DFT results

r²SCAN run on molybdenum difluoride dioxide [R3c], window: 700 1400 (remark: with a line 84% as strong at 827 cm⁻¹) finished: frequency of the most intense Raman mode in the 700–1400 cm⁻¹ range = 886 cm^-1
r2SCAN+rVV10 run on BiMg2VO6 [Pnma], window: 700 1400 finished: frequency of the most intense Raman mode in the 700–1400 cm⁻¹ range = 925 cm^-1, Raman scattering efficiency of the strongest peak in the 700–1400 cm⁻¹ range = 143.5 10⁻⁹ per cm and steradian, total Raman scattering efficiency in the 700–1400 cm⁻¹ range (excluding LO modes) = 245.6 10⁻⁹ per cm and steradian, peak area of the strongest Raman mode in the 700–1400 cm⁻¹ region normalized to the area of the entire spectrum = 12 %, maximum phonon frequency ω_max at the Gamma point (no NAC) = 977 cm^-1
r2SCAN+rVV10 run on BiWO4F [P2_1/c], window: 700 1400 finished: frequency of the most intense Raman mode in the 700–1400 cm⁻¹ range = 955 cm^-1, Raman scattering efficiency of the strongest peak in the 700–1400 cm⁻¹ range = 434.0 10⁻⁹ per cm and steradian, total Raman scattering efficiency in the 700–1400 cm⁻¹ range (excluding LO modes) = 670.8 10⁻⁹ per cm and steradian, peak area of the strongest Raman mode in the 700–1400 cm⁻¹ region normalized to the area of the entire spectrum = 23 %, maximum phonon frequency ω_max at the Gamma point (no NAC) = 976 cm^-1